- Cl adsorbed on L1_2-Al₃Lu(111) (one atom per surface cell), surface unit cell of area 120 Å²: r2SCAN d(Al–Cl), mean over bonds between added atoms and substrate 2.41 Å, d(Lu–Cl), mean over bonds between added atoms and substrate 2.59 Å
- Ta₄N₃ in I4/mmm, #139, Mo in an interstitial position, alloy with an ordered atomic arrangement: r2SCAN QTAIM atomic charge q(Mo) -0.21 e, magnetic moment on the Mo atom 0.0 μ_B, relaxation volume 19.1 Å³, shortest Mo-N interatomic distance 2.30 Å, shortest Mo-Ta interatomic distance 2.36 Å
- clean m-ZrO₂(1̄11), ligand transfer O* + Hacnac → O-H* + acnac* (acnac = 4-iminopent-2-en-2-olate), which hands acnac to a top Zr atom (originally bonded to 6 O), simulation cell with a 1.33 nm² cross-section parallel to the surface: RPBE//r²SCAN+rVV10 (remark: not checked against measurements; the barrier may be largely the molecule's release from another site) energy barrier from the adsorbed state 0.55 eV, transition-state energy relative to the separated reactants 0.21 eV, barrier height for the reverse reaction 0.24 eV
- amorphous SiO2 with 4.1 OH per nm², C atom (in a molecule with no bond to the surface; bonded to 2 O and C) of intact adsorbed CF3COOH, coverage 0.69 per nm²: HSE06 ΔSCF on r²SCAN+rVV10 geometries (remark: not checked against measurements; one small patch, and a learned potential made the glass; the surface is metastable, as it has a lower form) C 1s core-electron binding energy shift (ΔCEBE) relative to C bound to 2 O and C in an isolated CF₃COOH molecule -0.66 eV
- Nb–N bond-breaking reaction of NbO(OH)₂-NHNbO(OH)₂ (a cluster representing an oxidized niobium nitride surface) with F⁻ in water, 3 extra explicit H2O, [etchant] = 1 M, incoming ligand coordinates to the metal first: ωB97M-V/C-PCM//B3LYP-D4 (remark: this method missed its lab check; the vibrations don't confirm a saddle; includes the metal's uptake of water; the metal may hold too few waters; forms with a further bridge, which can be much lower, were left out) Gibbs free energy of TS2 (Nb–N bond cleavage) relative to the separated reactants at 25 °C -68.0 kJ mol⁻¹
- H–Si(100)(2×1) with one Si–H bond per dimer atom, band of the C-H stretch of CH bonded to two C and Ru (5 modes per cell) at the reacting site after the step Si-H* + RuCp2 → Si-Ru(C5H5)* + CpH, cell covering 1.2 square nanometres: PBEsol (remark: not checked against measurements; the product may have lower forms) IR intensity per cell with the field normal to the surface 0.5 km/mol
- hydrolysis of the Si–O bond in the SiO₂ cluster model Si(OSiH₃)₂Cl-OSiH₃ by H2O in aqueous solution, associative reaction in pure water with 3 more waters included explicitly: ωB97M-V/SMD//B3LYP-D4 (remark: this method missed its lab check) electronic energy of the pre-reaction complex with respect to the separated reactants -26.5 kJ mol⁻¹, ΔE_elec of TS1 (Si-O formation) vs. separated reactants -12.0 kJ mol⁻¹, ΔE_elec of the first intermediate (adduct) vs. separated reactants -24.2 kJ mol⁻¹, ΔE_elec of the H-transfer transition state TS2 vs. separated reactants 6.9 kJ mol⁻¹, electronic energy of the second intermediate (adduct) relative to the isolated reactants -5.7 kJ mol⁻¹, relative electronic energy of TS3 (H transfer, separated reactants set to zero) -1.4 kJ mol⁻¹
- non-crystalline InGaZnO₄, O atom (bonded to 1 In, 1 Ga and 1 Zn; 2.80 Å from the defect) at an O vacancy holding one H (charge -1; as H on metal; the missing O was bonded to 1 In, 1 Ga and 1 Zn; nearest metals Ga at 1.4 Å, In at 1.7 Å, Zn at 2.2 Å, Zn at 3.3 Å and In at 3.5 Å): r2SCAN (remark: such values missed their lab check; a learned potential made the glass; metals trap two of the electrons, and in HSE06 such forms are almost never as stable as charge +1) electric quadrupole coupling constant C_Q of the O-17 nucleus 4.83 MHz, η (EFG) 0.72
- cubic aluminium antimonide, Si substituting for Al, charge state +1: r2SCAN Si–Sb distance to the 4 nearest Sb neighbors 2.63 Å, radial force constant kr between Si and each of its 4 nearest Sb neighbours 5.2 eV/Å²
- monoclinic HfO2 in P21/c, Si on Hf's site next to Sn on Hf's site, charge +1, C1 symmetry, local vibrational mode: the 2nd highest of 3: r2SCAN (remark: its lab check passed, but had no case like this) harmonic vibrational frequency 884 cm⁻¹, harmonic LVM frequency ω with ³⁰Si instead of ²⁸Si as the defect Si atom 876 cm⁻¹, harmonic vibrational frequency with ¹⁸O substituted for ¹⁶O at an O site 1.66 Å from the defect Si atom 866 cm⁻¹
- dissociative ionization of gas-phase SeOCl by electron impact to give SeO⁺ + Cl + 2e⁻: CCSD(T)//ωB97X-D3(BJ) (remark: not checked against measurements) thermodynamic threshold (T = 0 K) 12.10 eV
- Mo(110) with a 0.5 ML p(2×1) O overlayer in threefold hollow sites, reaction NH3 → NH2* + H* (dissociative adsorption), cell cross-section 1.12 nm² parallel to the surface: RPBE//r²SCAN+rVV10 (remark: not checked against measurements) energy of adsorption before reaction, with negative values for bound states -0.54 eV, reaction energy relative to the separated reactants 0.00 eV, ΔE_rxn from the separated reactants to the product, at the most favourable site found -0.56 eV